DFT results

the study of a defect (r2SCAN+rVV10, against HSE06's band edges) predicts that an As(Se) center in AsInSeZn in R3m has a mid-gap defect formation energy in the most favourable chemical-potential limit of -0.12 eV.

r2SCAN+rVV10 predicts that Na2O3V in Pnma (remark: the magnetic order is undecided) has a magnetic moment per atom of 0.17 μB/atom.

HSE06 predicts that Ba6S8Zr in Fm-3m has a computed smallest valence-to-conduction band separation at the same k-point of 3.16 eV and a computed band gap with SOC of 3.12 eV.

r2SCAN predicts that B2HfTa(1 1 1) in Amm2 has a surface energy per unit area of 3.07 J/m².